Within PBE, Ga$_{2}$AlP$_{3}$ [#156] (+1% equibiaxial strain in (11$\bar{2}$0), other strain components zero) is found to have an energy relative to the unstrained cell of 2.314 meV/atom and a mean in-plane stress, positive in tension of 1.875 GPa.
Within rev-vdW-DF2, Ge2BiAlS5 [P3m1] is found to have a volume of 21.0 Å³ per atom.
PbCd$_{3}$Se$_{4}$ [#8] (+2.4% equibiaxial strain in (100), other strain components zero) was studied in LDA (remark: doubtful: the k-points may have missed a band edge, or a crossing of bands), where its mean electron mass equals 0.26 electron masses.
Within PBEsol, HfTiB4 [P6/mmm] (+2.4% uniaxial strain along [0001]) is found to have a lowest optical phonon at the zone centre (negative if imaginary) of 218.2 cm⁻¹.
Within MACE-MPA-0 (machine-learned potential), YScTa$_{2}$O$_{8}$ [#3] (remark: without LO-TO splitting) is found to have a top optical phonon of 791 cm⁻¹.
Within PBE, Ga$_{4}$SeS$_{3}$ [#6] is found to have a calculated smallest direct gap of 2.017 eV.
SrSc$_{2}$HfO$_{6}$ [#123] (P = 3 GPa) was studied in PBEsol, where its lattice constant a equals 3.883 Å, its lattice constant c equals 8.043 Å, its density equals 6.191 g/cm³, its mean distance to the nearest neighbour equals 2.107 Å and its mean distance from the Hf site to its 12 nearest neighbours equals 2.578 Å.
Within SevenNet-0 (machine-learned potential), PtNiCu4Ga4 [P4mm] (remark: without LO-TO splitting) is found to have a top optical phonon of 242 cm⁻¹.
LiLaHfTiO$_{6}$ [#216] was studied in MACE-MPA-0 (machine-learned potential), where its volume equals 12.7 Å³ per atom.
Y2ScAlN4 [Pmm2] was studied in PET-OMat-S (machine-learned potential), where its volume equals 14.6 Å³ per atom.
Within PBEsol, 3C-SiC [F-43m] (+1% biaxial strain in the (001) plane) is found to have a mean electron mass of 0.29 electron masses. In experiments on unstrained SiC (zincblende, F-43m), the electron mass is 0.31 m_e.
An isolated sheet of SnS$_{2}$ (tin(IV) sulfide) was studied in HSE06, where its calculated band gap equals 1.57 eV.
TiMoAl$_{2}$ [#47] was studied in EAM (force field), where its shear modulus (Hill average) equals 22.14 GPa, its Young's modulus (Hill average) equals 60.05 GPa, its Poisson's ratio (Hill average) equals 0.356, its longitudinal speed of sound in a polycrystal equals 4.582 km/s, its transverse speed of sound in a polycrystal equals 2.167 km/s and its elastic Debye temperature equals 280.1 K.
InGaMgO$_{4}$ [#160] (under uniaxial strain of +1% in the [0001] direction, other dimensions fixed) was studied in PBEsol, where its energy relative to the unstrained cell equals 0.718 meV/atom and its uniaxial stress, positive in tension equals 2.343 GPa.
InSe (indium(II) selenide) [#140] was studied in LAK, where its volume equals 31.1 Å³ per atom.
LuYO3 [P3m1] (on the lattice of LaYO3) was studied in SevenNet-l3i5 (machine-learned potential) (remark: without LO-TO splitting), where its top optical phonon equals 476 cm⁻¹.